DFT results

- (110) Au2SiTe3 surface [No. 9]: r2SCAN+rVV10 surface energy 0.4 J/m2
- Fe-Rh compound Fe3Rh [No. 139], (001) slab: r2SCAN surface energy 2.4 J/m2
- strontium calcium tin oxide (SrCaSn2O6) [No. 59], (102) slab: r2SCAN surface energy 1.1 J/m2
- (01-12) aluminium chloride surface [No. 167]: r2SCAN surface energy 0.1 J/m2
- (010) LiMgScWN4 surface [No. 7]: r2SCAN surface energy 0.8 J/m2
- Lu7BiMo4O24 [P1], (010) surface: r2SCAN+U surface energy 0.9 J/m2
- Cs3RbTe3S3 [P1], (1-10) surface: r2SCAN+rVV10 surface energy 0.3 J/m2
- (10-17) Ti2MoC2N surface [No. 166]: r2SCAN surface energy 2.4 J/m2
- potassium barium antimonide (KBaSb) [No. 216], (111) slab: r2SCAN (remark: may be polar) surface energy 0.3 J/m2
- Hg-In-Pb-Bi compound HgInPb3Bi [No. 174], (11-21) slab: LDA surface energy 0.4 J/m2
- Co2P [Pnma], (102) surface: r2SCAN surface energy 2.0 J/m2
- (110) tetragonal thallium indium diselenide surface: r2SCAN (remark: may be polar) surface energy 0.6 J/m2
- Pd-Pt compound Pd2Pt [No. 62], (210) slab: r2SCAN+rVV10 surface energy 2.0 J/m2
- RuN3F2 [C2/m], (20-1) surface: r2SCAN+rVV10 surface energy 0.1 J/m2
- (121) BeSiO3 surface [No. 72]: r2SCAN surface energy 1.6 J/m2
- Ga3Al3O8 [P-1], (10-2) surface: r2SCAN surface energy 1.1 J/m2
- lutetium copper tantalum oxide (LuCu6Ta7O22) [No. 5], (11-2) slab: r2SCAN+U surface energy 1.1 J/m2
- rhodium antimonide (Rh2Sb) [No. 225], (100) slab: r2SCAN surface energy 1.6 J/m2
- PrRe4B4 [P42/n], (100) surface: r2SCAN surface energy 2.3 J/m2
- Pd-Cu-Zn compound PdCu3Zn4 [No. 139], (116) slab: r2SCAN (remark: perhaps lowered by a distortion) surface energy 1.4 J/m2
- lanthanum osmium germanide (LaOsGe3) [No. 107], (112) slab: r2SCAN+rVV10 surface energy 1.5 J/m2
- tin tantalum oxide (Sn3Ta4O13) [No. 160], (11-20) slab: r2SCAN surface energy 0.9 J/m2
- barium mercury telluride (Ba2HgTe3) [No. 62], (101) slab: r2SCAN surface energy 0.3 J/m2
- (111) AcSeS surface [No. 62]: r2SCAN surface energy 0.6 J/m2